Simulation summary

DD-PBE0 on HSE06 geometries predicts that the In_Ga-V_Ga associate in wurtzite gallium nitride (P6_3mc) (charge -1, spin 1, about Cs symmetry, nucleus: Ga with 4 N at 1.92 to 1.95 Å, 1.93 Å from the atom with the most spin, mean of 2 alike) (remark: the isotropic part lacks core polarization) has a ⁶⁹Ga isotropic hyperfine coupling of -45.9 MHz and a Ga-69 dipolar hyperfine constant A_dip (A∥ = A_iso + 2A_dip) of 1.74 MHz.

PBEsol on HSE06 geometries gives the Be_Ga-Ge_Ga associate in monoclinic gallium oxide (charge +1, spin 1/2, on the Ga site with 4 O at a mean 1.84 Å and the Ga site with 4 O at a mean 1.84 Å, about C1 symmetry, nucleus: Ga with 6 O at 1.94 to 2.09 Å, 4.17 Å from the atom with the most spin) (remark: the isotropic part lacks core polarization) a ⁶⁹Ga isotropic hyperfine coupling of -10.6 MHz and a Ga-69 dipolar hyperfine constant A_dip (A∥ = A_iso + 2A_dip) of 0.23 MHz.